DFT results

formula & space group & case & method & remark & result \\
\hline
InGaZnO4 (amorphous, bare surface) & - & surface Zn atom (bonded to 3 O, and to N of the adsorbate; 1.6 Å below the adsorbate-free surface's top heavy atom) beside reacted ZrCp(NMe2)3 (split into C9H17N2Zr (on O and Zn) and C2H6N (on Ga)), surface concentration Γ = 0.86 nm⁻² & r2SCAN on r2SCAN+rVV10 geometries & one small patch, and a learned potential made the glass; other products may be lower & Zn Bader charge (ground state) 1.26 e; Bader charge on core-ionised Zn, counting the hole's positive charge 1.84 e \\
wurtzite ZnO & P63mc, no. 186 & Sn–H complex (Sn_{Zn}–H_{i}), defect charge of +1 & DFT-r2SCAN & - & mean QTAIM charge q(Zn) of 3 atoms 3.8 Å from the centre of the defect 1.27 e; Bader effective charge of an individual O atom at a distance of 4.5 Å from the defect center -1.27 e \\